DFT results

compound, symmetry, theory, D(E) averaged from about 0.4 eV below to about 0.4 eV above EF [states/eV per atom], spin polarization P close to the Fermi level [%], largest on-site spin moment [μ_B]
Co12NiPd3, No. 187, optPBE-vdW, 1.016, -57.54, 1.658